Simulation summary

## orthorhombic Mo₄Fe₃Si₅ [No. 38], spin-restricted
r2SCAN meta-GGA results
cell volume per atom: 12.2 A^3/atom

## rhombohedral Sr₂SeI₂ [No. 166]
r2SCAN+rVV10 results
magnetic moment: 0.00 μB per atom

## triclinic Ag₃AlP₂ [No. 1]
r2SCAN+rVV10 results
formation energy from the elements: -0.18 eV/atom

## Ni3ZrO5 [P-1]
r2SCAN+U results
largest site-resolved magnetic moment: 1.68 μB
μ0M: 0.00 T
energy gain of the FM state over the most stable alternative spin configuration: -97 meV per magnetic atom

## monoclinic BePN₂ [No. 12]
r2SCAN meta-GGA results
formation energy from the elements: -0.90 eV/atom

## Mo2CrB2 [P4/mbm], (110) surface, no spin
GGA-PBEsol results
surface energy γ: 3.73 J m⁻²

## TlCuFe2Se2S2 [I-4m2], double counting: fixed, kelvin: 600
r2SCAN+DMFT at 600 K with a fixed double counting results
magnetic-ion PDOS normalized to the total DOS at the poorer DMFT gap edge (0 when the gap is absent or determined by a wide band): 0.00 %

## orthorhombic Fe₂CoIr₃ (111) [No. 65]
r2SCAN meta-GGA results
surface energy γ: 2.65 J m⁻²

## monoclinic Cu₂O(O₂) [No. 13]
r2SCAN+U results
cell volume per atom: 10.1 A^3/atom

## monoclinic SiO₂ [No. 12]
r2SCAN meta-GGA results
formation energy from the elements: -3.00 eV/atom
observed: SiO2 (α-quartz): formation enthalpy = -910.7 kJ/mol (298 K, assessed for consistency with phase equilibria)

## KLiMn5Cu2As5 [P4/nmm]
r2SCAN meta-GGA results
cell volume per atom: 19.3 A^3/atom

## FeRu [R-3m], (01-15) surface
r2SCAN meta-GGA results
work function Φ: 4.45 eV

## tetragonal Be₇C₂N₂ [No. 115]
r2SCAN meta-GGA results
G-modulus: 150 GPa
E-modulus: 361 GPa

## trigonal PtGaTaTe₅ [No. 164]
r2SCAN+rVV10 results
remark: the magnetic order is undecided
largest site-resolved magnetic moment: 0.43 μB
μ0M: 0.03 T
magnitude of the spin polarisation P at the Fermi energy: 10 %
energy gain of the FM state over the most stable alternative spin configuration: 3 meV per magnetic atom

## monoclinic Li₄HgS₃ [No. 9]
HSEsol results
magnetic moment: 0.00 μB per atom

## Y2TaPdS6 [Pnma]
r2SCAN+rVV10 results
cell volume per atom: 21.1 A^3/atom